{"formula": "Cu⁻ formation via the gas-phase ion-pair process Cu(NH3) + e → Cu⁻ + NH3⁺ + e", "xc": "ωB97M-V//ωB97X-D3(BJ)", "remark": "not checked against measurements", "thermochemical threshold energy at 0 K [eV]": 9.54}
{"formula": "molybdenum thermal ALD on the Mo(321) surface by alternating Mo(C6H6)2 and O3 pulses", "case": "doses: 10 Pa for 2 s then 100 Pa for 10 s, with 5 s purges", "xc": "a mean-field microkinetic model on rev-vdW-DF2 (worse than guessing on published processes)", "remark": "this model missed its lab check; every site acts as a step edge in the model; the precursor already loosens a ligand as it lands; the model has no sink for the precursor's carbon, so any that stays limits growth; saturation is unsure, as dense layers rebuild the surface; no growth of Mo, with solid MoO2 favoured; that may be false, as this functional puts deposition too far uphill; the lack of growth may be false, as a ligand can't leave in the model", "net Mo growth per cycle (100 °C) [atoms/nm²]": 0.00, "net Mo growth per cycle (200 °C) [atoms/nm²]": 0.00, "net Mo growth per cycle (300 °C) [atoms/nm²]": 0.00}
{"formula": "tetragonal GeO2", "case": "missing germanium atom, charge -1, spin 1/2, about Cs symmetry, nucleus: Ge with 6 O at 1.77 to 1.96 Å, 3.48 Å from the atom with the most spin, mean of 2 alike", "xc": "HSE", "remark": "the state is in doubt; the isotropic part lacks core polarization", "principal ⁷³Ge hyperfine value (smallest in size) [MHz]": -0.41, "principal ⁷³Ge hyperfine value (middle in size) [MHz]": -0.53, "principal ⁷³Ge hyperfine value (largest in size) [MHz]": -0.81}
{"formula": "bare Si(100) p(2×2) surface with tilted dimers", "case": "surface Si atom (bonded to 3 Si, and to S of the adsorbate; 0.5 Å below the adsorbate-free surface's top heavy atom) beside intact adsorbed BuSH, areal coverage of 0.85 per square nanometer", "xc": "r²SCAN on r²SCAN+rVV10 geometries", "Bader charge of Si (ground state) [e]": 0.02, "Bader charge of Si (with the core hole, counting its charge) [e]": -0.78}
{"formula": "isolated neutral Ne–Se atom pair", "case": "lowest-energy electronic state found", "xc": "scalar-relativistic r²SCAN", "energy of the next electron configuration found above the lowest (0.5 Å apart) [eV]": 0.40, "energy of the next electron configuration found above the lowest (1.8 Å apart) [eV]": 0.42, "energy of the next electron configuration found above the lowest (2 Å apart) [eV]": 0.44, "energy of the next electron configuration found above the lowest (2.2 Å apart) [eV]": 0.74, "energy of the next electron configuration found above the lowest (2.4 Å apart) [eV]": 0.42, "energy of the next electron configuration found above the lowest (2.6 Å apart) [eV]": 0.24}
{"formula": "amorphous Al2O3 surface with an OH density of 7.2 nm⁻²", "case": "reaction PhPO3H2 → PC6H6O3* + H* (PhPO3H2 = phenylphosphonic acid), in-plane cell area 1.11 nm², pressure of the gas 10 Pa", "xc": "transition-state theory on rev-vdW-DF2//r²SCAN+rVV10", "remark": "this method missed its lab check on sticking probabilities; includes a surface proton's move; no saddle was found; one patch of a glass that a learned potential made; the product can fall back, so it assumes a further step that takes 1 s; the slab has a lower form", "log10 of the net rate per site in s⁻¹, ignoring competing reactions (150 °C)": 4.3, "log10 of the net rate per site in s⁻¹, ignoring competing reactions (250 °C)": 4.3, "log10 of the net rate per site in s⁻¹, ignoring competing reactions (350 °C)": 3.3, "log10 of the net rate per site in s⁻¹, ignoring competing reactions (450 °C)": 0.8}
{"formula": "AlCl3 adsorbed on hydroxylated β-Ga2O3(010) with 5.8 terminal OH and 5.8 bridging OH per nm²", "case": "0.73 intact molecules per nm²", "xc": "r²SCAN+rVV10", "remark": "at best metastable, as a reacted form is lower in r2SCAN+rVV10", "deformation energy of the surface [eV]": 2.04, "deformation energy of the adsorbate [eV]": 3.20, "interaction energy of the deformed adsorbate and surface [eV]": -7.90, "nonlocal dispersion term of the adsorption energy [eV]": -0.54, "zero-point energy change on adsorption [eV]": 0.05, "highest harmonic wavenumber of the adsorbate [cm-1]": 468}
{"formula": "surface decomposition of CH2CH* to CH2C* + H* on the Si termination of NiSi2(111)", "xc": "harmonic transition-state theory on rev-vdW-DF2", "remark": "this method missed its lab check on barriers", "log10 of the forward rate constant in s⁻¹ (200 °C)": -2.2, "log10 of the forward rate constant in s⁻¹ (300 °C)": 0.3, "log10 of the forward rate constant in s⁻¹ (400 °C)": 2.0, "log10 of the backward rate constant in s⁻¹ (300 °C, per site at unit coverages)": 5.6}
{"formula": "one Ti atom adsorbed on a freestanding 1H-MoS2 monolayer bearing one upper-surface V_S, at 6% biaxial tension", "case": "at the minimum-energy position", "xc": "r²SCAN+rVV10", "height above the sheet's mid-plane [Å]": 1.08, "Bader charge of Ti [e]": 1.24, "Hirshfeld moment of Ti [μB]": 0.00, "net spin moment [μB]": 0, "shortest Ti-S distance [Å]": 2.49, "shortest Ti-Mo distance [Å]": 2.60}
{"formula": "Al(C2H5)2(2,4-pentanedionate) on IrAl(110) with Al/Ir termination", "case": "acac: acetylacetonate", "xc": "detailed balance with unit sticking on r²SCAN+rVV10//rev-vdW-DF2", "remark": "the same calculation in rev-vdW-DF2 missed its lab check on binding energies; a bond is so stretched that an adsorbate may be little more than its pieces", "log10 of the desorption rate constant in s⁻¹ (200 °C)": -3.0, "log10 of the desorption rate constant in s⁻¹ (300 °C)": 1.5, "log10 of the desorption rate constant in s⁻¹ (400 °C)": 4.6}
{"formula": "monoclinic HfO2", "sg": "P2_1/c", "case": "vacancy–indium defect pair (v(O)–In(Hf)), charge -1, on the O site with 3 Hf at 2.04 to 2.14 Å, atom: In with 4 O at 2.18 to 2.45 Å, part of the defect", "xc": "HSE06 ΔSCF on r²SCAN geometries", "remark": "such values missed their lab check, which had only other elements", "core-level In 3d binding-energy shift (relative to In on Hf's site at charge -1) [eV]": -0.23}
{"formula": "Al_In + H near the a-Al2O3/bixbyite-In2O3(001) interface", "case": "located in bixbyite-type In2O3 at a distance of 6.6 Å from interface 1", "xc": "HSE", "remark": "one site in one model; its depth differs with its charge", "net spin moment (charge state +3) [μB]": 0.00}